an O vacancy with added H near the interface of Hf0.5Zr0.5O2/SiO2 on Si(001) (0.1 Å into the amorphous SiO2 from interface 2, the first interface of SiO2 with Hf0.5Zr0.5O2) was studied in r2SCAN meta-GGA (remark: one site in one model; not checked against measurements), where its H binding energy, E$_F$ at the top of the Si valence band, reference interstitial H 2.1 Å into amorphous SiO$_2$, positive when bound equals 1.05 eV, its H binding energy (positive if bound) relative to interstitial H 2.1 Å into amorphous SiO$_2$, Fermi level at mid-gap of Si equals 1.05 eV and its H dissociation energy to an interstitial site 2.1 Å into a-SiO$_2$, E$_F$ at the Si CBM (positive if bound) equals 0.94 eV.